DFT results

Task: estimate the RPA@r2SCAN result for ordered Zn0.75Cd0.25O [Pm-3m] (remark: doubtful: the cell and its end members may not have kept one structure).
Answer: ΔH_mix relative to ZnO (Fm-3m) and CdO (Fm-3m) 103.5 meV per atom